Simulation summary

According to DFT (PBEsol), a (110)-oriented surface of Sc-Ta-Ru-Fe compound ScTaRuFe (space group F-43m) (film 6.6 angstroms in thickness) has a mean nearest-neighbor separation of 2.597 Å, a slab thickness between the outermost nuclei of 4.884 Å and a minimum atomic pair distance r$_{min}$ of 2.541 Å.

According to r2SCAN meta-GGA, a neutral Li antisite on the Ru site (LiRu) in lithium strontium ruthenium oxide LiSr$_2$RuO$_6$ (space group Fm-3m) (40-atom supercell, referenced to the pure elements) has a formation enthalpy of 8.10 eV.